{"compound": "In1 Ru2 Sn1", "space_group": "P4/mmm", "method": "r2SCAN meta-GGA", "orbital-resolved DOS at EF for Ru 4d (eV⁻¹ per Ru atom)": 0.45, "orbital-resolved DOS at EF for In 5s (eV⁻¹ per In atom)": 0.033, "orbital-resolved DOS at EF for In 5p (eV⁻¹ per In atom)": 0.10, "orbital-resolved DOS at EF for Sn 5s (eV⁻¹ per Sn atom)": 0.037, "orbital-resolved DOS at EF for Sn 5p (eV⁻¹ per Sn atom)": 0.095}
{"compound": "VRuRhPt", "space_group": "Pmmm", "method": "r2SCAN meta-GGA", "ε′(633 nm)": -5.5, "imaginary part of the dielectric function at 633 nm": 58}
{"compound": "Sr2Pd3AuAl4", "space_group": "P-4m2", "method": "r2SCAN meta-GGA", "hyperbolic bandwidth [eV]": 0.00, "⟨ε2^inter⟩ (800–2500 nm)": 43}
{"compound": "Ga6 Sr1 Y2", "space_group": "P6/mmm", "method": "r2SCAN meta-GGA", "electric field gradient Vzz at Ga [×10²¹ V/m²]": 1.76, "ηQ(Ga)": 0.79, "size of the Ga NMR quadrupolar coupling CQ [MHz]": 7.29, "highest Ga NQR frequency [MHz]": 4.01}
{"compound": "Ce1 Mn1 O6 Pu1", "space_group": "P4₂nm", "method": "r²SCAN+U shifted to the HSE06 gap", "long-wavelength index of refraction": 2.28, "high-frequency dielectric constant": 5.18, "n(589 nm)": 2.42, "Δn (long-wavelength limit)": 0.363, "Δn(589 nm)": 0.416, "direct absorption onset at α = 1 μm⁻¹ [eV]": 2.48}
{"compound": "Ca2 Ge1 Mg2 Si1", "space_group": "P4mm", "method": "r²SCAN shifted to the HSE06 gap", "calculated absorption onset relative to the band gap [eV]": 0.11, "direct absorption onset at α = 10 μm⁻¹ [eV]": 1.90, "α at 589 nm (direct transitions only) [per μm]": 34, "ideal solar cell efficiency for a 0.5 μm thick absorber with direct absorption only [%]": 13.6}
{"compound": "Al1 Br6 Mn1", "space_group": "C2/m", "method": "r²SCAN+U+rVV10", "distance between the nearest aluminum and bromine atoms [Å]": 2.44, "distance between the nearest manganese and bromine atoms [Å]": 2.49}
{"compound": "Ga1 Se3 Y4", "space_group": "Cmmm", "method": "r2SCAN meta-GGA", "E_form [eV/atom]": -1.75}
{"compound": "Ag1 Cr2 O8 Y1", "space_group": "I-4", "method": "r2SCAN meta-GGA", "shear modulus [GPa]": 40.1, "Young's modulus of elasticity [GPa]": 107, "Poisson coefficient": 0.33, "mass density [g/cm³]": 4.94, "bulk modulus [GPa]": 105, "universal elastic anisotropy (AU)": 0.16}
{"compound": "As1 P2 Y3", "space_group": "I4/mmm", "method": "r2SCAN meta-GGA", "ε′(633 nm)": 8.0, "imaginary part of the dielectric function at 633 nm": 10}
{"compound": "Au1 Bi4 Te7", "space_group": "P-3m1", "method": "r²SCAN+rVV10", "⟨ε2^inter⟩ (800–2500 nm)": 22}
{"compound": "Ag1 Au4 Ba5", "space_group": "P4/mmm", "method": "r2SCAN meta-GGA", "ħω_p [eV]": 4.97, "RMS Fermi velocity [×10⁵ m/s]": 6.04, "ρ·λ [×10⁻¹⁶ Ω m²]": 12.8, "ωp,min [eV]": 4.84, "maximum plasma frequency [eV]": 5.03, "best-axis ρλ [×10⁻¹⁶ Ω m²]": 12.4}